Crystal	Symmetry	System	Functional	Remark	Result
MoNi2Cu	P4/mmm	-	PET-OMat-S (machine-learned potential)	-	lowest zone-centre optic mode frequency (negative when imaginary) 141.9 cm-1
monoclinic C₂As₂F₁₂N₂Te₄	P2₁/c	under 4 GPa pressure	rVV10	-	lowest zone-centre optic mode frequency (negative when imaginary) 22.45 cm-1
RuIr2Si2	P-3m1	-	DFT (PBEsol)	-	lowest zone-centre optic mode frequency (negative when imaginary) 123.4 cm-1
tetragonal Pd₂CuGa	P4/mmm	-1.6% (001) biaxial strain	DFT (PBEsol)	-	lowest zone-centre optic mode frequency (negative when imaginary) 120.3 cm-1
orthorhombic YAuOS	Cmme	-	SevenNet-0 (machine-learned potential)	-	lowest zone-centre optic mode frequency (negative when imaginary) 26.04 cm-1
orthorhombic MnCoZn₄	Immm	-	MACE-MPA-0 (machine-learned potential)	-	lowest zone-centre optic mode frequency (negative when imaginary) 32.07 cm-1
MgZn3Se3Te	P3m1	-	DFT (PBEsol)	-	lowest zone-centre optic mode frequency (negative when imaginary) 34.54 cm-1
monoclinic Hg₃Zn₃Se₄Te₂	Cm	-	Stillinger-Weber (force field)	-	lowest zone-centre optic mode frequency (negative when imaginary) 48.99 cm-1
tetragonal lithium aluminum disulfide	I4̄2d	-	r2SCAN meta-GGA	-	lowest zone-centre optic mode frequency (negative when imaginary) 138.3 cm-1
monoclinic CsH₃Cd₂S₂O₁₀	C2/m	-	SevenNet-0 (machine-learned potential)	doubtful: it relaxed to a cell whose proportions differ from the given one's by over 8%	lowest zone-centre optic mode frequency (negative when imaginary) -31.84 cm-1
cubic perovskite sodium niobium oxide	-	under 4 GPa pressure	r2SCAN meta-GGA	-	lowest zone-centre optic mode frequency (negative when imaginary) -169.9 cm-1
monoclinic Sn₃VN	C2/m	-	PET-OMAD-S (machine-learned potential)	-	lowest zone-centre optic mode frequency (negative when imaginary) 42.28 cm-1
orthorhombic aluminium antimonide	Cmcm	-	HSE06 hybrid DFT	-	lowest zone-centre optic mode frequency (negative when imaginary) 75.82 cm-1
tetragonal CrCu₂ZnN	P4/mmm	-	r2SCAN meta-GGA	doubtful	lowest zone-centre optic mode frequency (negative when imaginary) 79.42 cm-1
trigonal SrSbAsO₆	P312	-	DFT (PBEsol)	-	lowest zone-centre optic mode frequency (negative when imaginary) 126.5 cm-1; mean clamped-ion dielectric constant 3.525; photon energy at which the absorption coefficient reaches 10 μm⁻¹ 4.161 eV; spectral reflectance at 589 nm 11.19 %; n at 589 nm 2.005; extinction coefficient at 589 nm 0.000
trigonal HgMg₂S₂Se	P3m1	-	r2SCAN meta-GGA	-	lowest zone-centre optic mode frequency (negative when imaginary) 31.61 cm-1
tetragonal Sc₃CoZn₂	P4/mmm	-	PET-OMat-S (machine-learned potential)	-	lowest zone-centre optic mode frequency (negative when imaginary) 93.02 cm-1
tetragonal CaRhFeGe₂	I4̄m2	-	PET-OMat-S (machine-learned potential)	-	lowest zone-centre optic mode frequency (negative when imaginary) 126.0 cm-1
tetragonal Mg₂TaPt₄Si₃	P4̄m2	-	DFT (PBEsol)	-	lowest zone-centre optic mode frequency (negative when imaginary) 44.35 cm-1
LiNbPtZn	F-43m	-	DFT-LDA	-	lowest zone-centre optic mode frequency (negative when imaginary) 179.9 cm-1
tetragonal Na₂ZnSnS₄	I4̄2m	-	PET-MAD-S 1.6 (machine-learned potential)	-	lowest zone-centre optic mode frequency (negative when imaginary) 78.17 cm-1
cubic caesium hexafluorogermanate	Fm3̄m	-	r2SCAN meta-GGA	-	lowest zone-centre optic mode frequency (negative when imaginary) 63.98 cm-1; mean clamped-ion dielectric constant 2.015; long-wavelength refractive index n_∞ averaged over polarisation directions 1.419; optical birefringence (extraordinary minus ordinary) 0.000
rhombohedral SrMgPd₄Sn₂	R3̄m	-	SevenNet-l3i5 (machine-learned potential)	-	lowest zone-centre optic mode frequency (negative when imaginary) 42.59 cm-1
monoclinic SiGe₂P₄	P2₁/m	-	PET-OMat-S (machine-learned potential)	-	lowest zone-centre optic mode frequency (negative when imaginary) -119.3 cm-1